Calculated properties

With r2SCAN+rVV10, we obtain for the (001) surface of Ni3Si4 (C2/m) (4.5 Å film) a surface energy of 1.92 J/m².
Calculations on the Bi<sub>2</sub>AgSe<sub>3</sub>Cl (010) surface (P2<sub>1</sub>/m) (6.1 Å thick film) with hybrid DFT (HSE06) (remark: doubtful: it includes the strain energy of another functional's geometry) yield a surface energy of 0.38 J/m².